Within optB88-vdW//r2SCAN+rVV10, the reaction [C6H4N3]* + Ru(EtCp)2 → EtCp* + [C6H4N3]Ru(EtCp) (Ru(EtCp)2 = bis(ethylcyclopentadienyl)ruthenium) at a full inhibitor layer of benzotriazole (bound by benzotriazole + OH* → C6H4N3* + H2O; 2.1 per nm²), less one molecule per cell, on amorphous SiO2 with 4.1×10¹⁴ OH/cm² (1.45 nm² periodic slab model) (remark: not checked against measurements; one patch of a glass that a learned potential made; the reference layer relaxed to a lower form; the separated products may be too high; the slab has a lower form) is found to have a reaction energy from the separated reactants to the separated products of 2.55 eV.

the reaction CHCHO* → C2H2* + O* on Ru(10-15) was studied in r2SCAN+rVV10//rev-vdW-DF2 (remark: not checked against measurements), where its ΔE of reaction with adsorbates at infinite separation equals -1.17 eV.

the splitting of surface-bound BN into adsorbed boron and nitrogen atoms on Al-terminated RuAl(100) was studied in optB88-vdW//rev-vdW-DF2 (remark: not checked against measurements), where its ΔE of reaction with adsorbates at infinite separation equals 1.44 eV.

the reaction OBO* → BO* + O* on Ir(111) was studied in optB88-vdW//rev-vdW-DF2 (remark: not checked against measurements), where its ΔE of reaction with adsorbates at infinite separation equals 0.67 eV.

the surface reaction C6H6(ads) + O(ads) → cyclo[CCHCHCHCHCH](ads) + OH(ads) on Rh(111) was studied in r2SCAN+rVV10//rev-vdW-DF2 (remark: not checked against measurements; the slab's lower magnetic state isn't used), where its ΔE of reaction with adsorbates at infinite separation equals 0.85 eV.

surface decomposition of MoOI4* to MoOI3* + I* on the Si termination of Mo3Si(110) was studied in rev-vdW-DF2 (remark: this method puts whole depositions too far uphill), where its ΔE of reaction with adsorbates at infinite separation equals -1.14 eV.

The reaction Al-O + NH3 → Al-NH2 + H-O of one molecule with one Al-O bond in amorphous-phase HfAl2O5 (for one representative 1.85 Å Al–O bond, attacked Al coordinated by 5 O, leaving O by 3 Al, at 100° and 131° to the breaking bond) was studied in rev-vdW-DF2 on r2SCAN+rVV10 geometries (remark: the same calculation in r2SCAN+rVV10 missed its lab check on reaction energies; a learned potential made the glass; other bonds change too; the search is unsure in glasses with a metal), where its E(product) − E(empty glass) − E(free molecule) equals 2.08 eV.

Within rev-vdW-DF2//r2SCAN+rVV10, the reaction GeH3* → GeH2* + H* (decomposition of an adsorbed fragment; the group's H moves to a surface Si atom that is two bonds from its site, and its Ge atom bonds to a surface Si atom that is bonded to its site) at the two atoms of one dimer (Si-GeH3 and Si-H) on otherwise clean Si(001) surface in its 2×1 reconstruction under +3.0% in-plane strain (2.51 nm² simulation cell) (remark: not checked against measurements; a bare dimer is flat rather than buckled in some state; on this stretched face a flat dimer may be lower; the path was followed in a higher electronic state) is found to have an energy of the products relative to the reactants of 0.03 eV.